Computed values

1. Ru(0001), with a quarter layer of O in hcp hollows (2×2), Ru atom (bonded to 10 C) of intact adsorbed (benzene)(1,3-cyclohexadiene)ruthenium, coverage 0.99 per nm²: r2SCAN on r2SCAN+rVV10 geometries atoms-in-molecules (AIM) charge on Ru in the ground state 0.63 e, atoms-in-molecules (AIM) charge on Ru with the core vacancy present and its charge counted 0.31 e, ΔN_Bader of the adsorbate (core-hole state minus ground state, overestimates charge transfer) 0.53